Calculated properties

formula  method  result
Cu Σ5(210) GB + C_i (site 1) + C_i (site 2)  r2SCAN  E_seg per defect -1.34 eV; GB energy -1.99 J/m2; grain boundary excess volume 1.19 angstrom
a Σ5 twist (100) grain boundary in Cu, second form, with its tight atom taken out, in a 2-fold cell  PET-MAD (a learned potential, grain ang: 16, relaxed ang: 12)  E_seg per defect -0.211 eV; GB energy 1.29 J/m2; grain boundary excess volume 0.499 angstrom
a Σ9(221) grain boundary in Cu with O in hole 1, in a 3-fold cell  PET-MAD (a learned potential, grain ang: 16, relaxed ang: 12)  E_seg per defect -0.918 eV; grain boundary excess volume 0.340 angstrom
a Σ11(332) grain boundary in Mo with O in hole 2 and C in hole 3  PET-MAD (a learned potential)  E_seg per defect -1.55 eV; grain boundary excess volume 0.596 angstrom